{"formula": "Ni4Ag5Cu", "sg": "P4/mmm, #123", "xc": "MACE-MPA-0 (machine-learned potential)", "polycrystalline shear modulus in the Voigt-Reuss-Hill approximation [GPa]": 45.90, "Young's modulus E in the Hill approximation [GPa]": 121.6, "C11 [GPa]": 195.7, "C12 [GPa]": 59.64, "C13 [GPa]": 99.65, "C33 [GPa]": 135.3}